Simulation summary

SiO2/Si(111) interface, Si atom (bonded to 1 H at 1.53 Å, 1 O at 1.72 Å and 3 Si at 2.33 to 2.50 Å; bonded to the added H; 0.4 Å into the Si from the interface) at interstitial H (charge -1; 0.5 Å into the amorphous SiO2 from the interface) in a stack
functional: r2SCAN ΔSCF on HSE06 geometries
remark: atoms' shifts narrowly missed their lab check; one small model of the interface; the frozen core made Si's shifts 12% too large in test molecules
core-level Si 2p binding-energy shift (relative to the same atom without the defect): -0.93 eV

diamond cubic silicon (#227), substitutional nitrogen dopant next to interstitial nitrogen, charge 0, atom: Si with 2 N at 1.77 Å and 2 Si at 2.50 Å, part of the defect
functional: PBEsol ΔSCF on r2SCAN geometries
remark: such values missed their lab check; one k-point can split like atoms by about 0.3 eV; the frozen core may make Si's shifts 10 to 20% too large
core-level Si 2p binding-energy shift (relative to the perfect crystal): 1.22 eV